At the HSE06 ΔSCF on r2SCAN+rVV10 geometries level, a Cl atom (bonded to Al; accepting an H bond from N; one of 3 alike) of intact adsorbed AlCl3 on (0001) face of AlN with three quarters of its outermost aluminum atoms bound to NH$_2$ and the remainder to NH$_3$ (coverage 1.00 per nm²) (remark: not checked against measurements; the slab has an unscreened polarization field) shows a core-level Cl 2p3/2 binding-energy shift (relative to Cl bonded to Al in gaseous AlCl3) of -5.14 eV.
According to PBEsol ΔSCF on r2SCAN+rVV10 geometries, a Cl atom (bonded to B; accepting an H bond from O) of intact adsorbed BCl3 on hydroxylated monoclinic HfO2(-111), with 2.3 terminal OH and 2.3 bridging OH per nm² (coverage 0.76 per nm²) (remark: not checked against measurements; a bond of the surface opens) has a core-level Cl 2p3/2 binding-energy shift (relative to Cl bonded to B in gaseous BCl3) of -2.54 eV.